a-InGaZnO4, O atom (bonded to 1 In, 1 Ga and 2 Zn; 2.68 Å from the defect) at interstitial H (charge -1; as H on metal; nearest metals Zn at 1.7 Å, In at 1.9 Å, Zn at 2.4 Å, In at 3.1 Å and Ga at 3.5 Å); LAK on r²SCAN geometries (remark: such values missed their lab check; a learned potential made the glass; usually not the lowest form at this charge); ¹⁷O NMR quadrupolar coupling parameter C_Q -1.85 MHz
a-In–Ga–Zn–O with cation ratio In:Ga:Zn = 5:1:3, O atom (bonded to 3 In and 1 Zn; 3.64 Å from the defect) at interstitial H (charge -1; as a hydroxyl; nearest metals Zn at 2.4 Å, In at 2.5 Å, In at 2.6 Å, In at 2.9 Å and In at 3.1 Å); r2SCAN (remark: such values missed their lab check; a learned potential made the glass; it may ionize in a larger cell; metals trap two of the electrons, and in HSE06 such forms are almost never as stable as charge +1; includes a lasting rearrangement of the glass; the sign means little, as η is near 1); ¹⁷O NMR quadrupolar coupling parameter C_Q -2.12 MHz; electric field gradient asymmetry parameter 0.94
a-In–Ga–Zn–O with cation ratio In:Ga:Zn = 2:1:1, O atom (bonded to 2 In and 1 Zn; 3.96 Å from the defect) at interstitial H (charge +1; as a hydroxyl; nearest metals Zn at 2.4 Å, Ga at 2.5 Å, In at 2.7 Å, Zn at 2.8 Å and Ga at 3.1 Å); r2SCAN (remark: such values missed their lab check; a learned potential made the glass; the sign means little, as η is near 1); ¹⁷O NMR quadrupolar coupling parameter C_Q -2.74 MHz; electric field gradient asymmetry parameter 0.93
a-GaZnO (Ga:Zn = 1:5), O atom (bonded to 1 Ga and 3 Zn; 2.80 Å from the defect) at an O vacancy (charge +2; the missing O was bonded to 4 Zn; nearest metals Zn at 2.3 Å, Zn at 2.7 Å, Zn at 2.8 Å, Zn at 3.4 Å and Zn at 3.7 Å); HSE06 on r²SCAN geometries (remark: such values missed their lab check; a learned potential made the glass); ¹⁷O NMR quadrupolar coupling parameter C_Q 2.81 MHz
a-In–Ga–Zn–O with cation ratio In:Ga:Zn = 4:2:3, O atom (bonded to 2 In and 2 Zn; 3.49 Å from the defect) at an O vacancy (charge 0; the missing O was bonded to 3 In and 1 Zn; nearest metals In at 1.8 Å, Zn at 1.8 Å, In at 2.5 Å, In at 3.1 Å and Zn at 3.6 Å); r2SCAN (remark: such values missed their lab check; a learned potential made the glass); ¹⁷O NMR quadrupolar coupling parameter C_Q -2.39 MHz; electric field gradient asymmetry parameter 0.40